Within vdW-DF-cx, Fe2Co6NiSi3 (I4/mmm) is found to have a density of states within about 0.4 eV of the Fermi level of 0.928 states/eV per atom, a spin polarisation near the Fermi level of -45.91 % and a largest spin moment on one atom of 2.753 μB.

Within GGA-PBE, V2MoNbO8 (Pmmm, no. 47) is found to have a density of states within about 0.4 eV of the Fermi level of 0.517 states/eV per atom, a spin polarisation near the Fermi level of 60.99 % and a largest spin moment on one atom of 1.569 μB.